PBEsol ΔSCF on r2SCAN+rVV10 geometries run on a-InGaZnO4 (6.9 OH/nm²), O atom (in C2H7O3Sn; bonded to H and Sn) of the adsorbed product of the step O-Sn(OMe)3* + H2O → O-Sn(OH)(OMe)2* + MeOH (earlier: Sn(OMe)4 monomer binds at O-H and loses OMe as MeOH), 0.86 nm⁻² coverage (remark: not checked against measurements; one small patch, and a learned potential made the glass; the surface is metastable, as it has a lower form; the product may have lower forms) finished: core-level O 1s binding-energy shift (relative to O bonded to 2 H in gaseous H2O) = -3.18 eV
r2SCAN ΔSCF on HSE06 geometries run on a-HfO2-coated a-SiO2, O atom (bonded to 4 Hf at 2.03 to 2.69 Å; 4.5 Å from the defect's centre; 5.3 Å into the amorphous HfO2 from the interface) at interstitial H (charge -1; 2.9 Å into the amorphous HfO2 from the interface) in a stack (remark: atoms' shifts narrowly missed their lab check; one small model of the interface; includes a wider rearrangement of the stack) finished: core-level O 1s binding-energy shift (relative to the mean line inside the amorphous HfO2 without the defect) = -0.72 eV
r2SCAN ΔSCF run on amorphous In-Ga oxide (In:Ga = 1:5), O atom (neighbours Ga at 1.87 Å (which has 4 O), Ga at 1.98 Å (4 O), Ga at 1.99 Å (4 O), In at 2.28 Å (6 O); H at 2.28 Å; 2.28 Å from the defect) at an O vacancy holding two H (charge 0; as two H on metals; the missing O was bonded to 3 Ga; nearest metals Ga at 2.0 Å, Ga at 2.1 Å, Ga at 2.5 Å, Ga at 3.4 Å and In at 3.5 Å) (remark: not checked against measurements; a learned potential made the glass) finished: core-level O 1s binding-energy shift (relative to its element's mean in the defect-free film) = 0.34 eV
HSE06 ΔSCF on r2SCAN+rVV10 geometries run on dimerized Si(100) (2×1) fully covered by NH2/H pairs, one per dimer, with the NH2 groups in line along one side of the row, O atom (in C5H2F6O2; bonded to H and C; accepting an H bond from N, donating an H bond to O) of reacted hexafluoroacetylacetone (enol) (inserted into a surface Si-Si bond), 0.85 nm⁻² coverage (remark: not checked against measurements; other products may be lower) finished: core-level O 1s binding-energy shift (relative to O bonded to H and C in gaseous Hhfac) = -2.53 eV
LAK ΔSCF on r2SCAN geometries run on Mo(110)/a-SiO2/Mo(110) stack with 1.8 extra O atoms per nm², O atom (bonded to 2 Si at 1.62 Å with an angle of 126°; 3.4 Å from the defect's centre; 4.2 Å into the amorphous SiO2 from the electrode's outer plane) at interstitial F (1.7 Å into the amorphous SiO2 from the electrode's outer plane) in a stack (remark: atoms' shifts narrowly missed their lab check; one small model of the interface; the stack has a lower, rebuilt form; the shift's zero is unsure by a few tenths of an eV) finished: core-level O 1s binding-energy shift (relative to the mean line 3 to 5.5 Å from the metal in the amorphous SiO2 without the defect) = 0.02 eV
r2SCAN ΔSCF on HSE06 geometries run on a-Al2O3-coated a-In3GaZn2O8, O atom (bonded to 1 H at 0.99 Å and 2 Al at 1.79 to 1.86 Å; bonded to the added H; 0.4 Å into the amorphous In3GaZn2O8 from the interface) at C on O's site with added H (charge +7; 0.6 Å into the amorphous In3GaZn2O8 from the interface) in a stack (remark: atoms' shifts narrowly missed their lab check; one small model of the interface; includes a wider rearrangement of the stack; an unsure alignment; atoms move off their sites) finished: core-level O 1s binding-energy shift (relative to the same atom without the defect) = 2.24 eV
r2SCAN ΔSCF on r2SCAN+rVV10 geometries run on ZrO2(-111) (monoclinic, hydroxylated, bridging OH at 4.5 nm⁻²), O atom (bonded to H and C, and to Zr of the surface; donating an H bond to O) of intact adsorbed BuOH, 0.75 nm⁻² coverage (remark: not checked against measurements; a bond of the surface opens) finished: core-level O 1s binding-energy shift (relative to O bonded to H and C in gaseous BuOH) = -1.51 eV, initial-state part of the O 1s shift (relative to O bonded to H and C in gaseous BuOH) = 0.71 eV, final-state (screening) part of the O 1s shift (relative to O bonded to H and C in gaseous BuOH) = -2.22 eV
HSE06 ΔSCF on r2SCAN geometries run on a-InZnO (In:Zn = 2:1), O atom (neighbours In at 2.12 Å (which has 5 O), In at 2.13 Å (5 O), In at 2.18 Å (5 O)), defect-free, melt-quenched sample 5 (remark: not checked against measurements; a learned potential made the glass) finished: core-level O 1s binding-energy shift (relative to its element's mean in the defect-free film) = 0.21 eV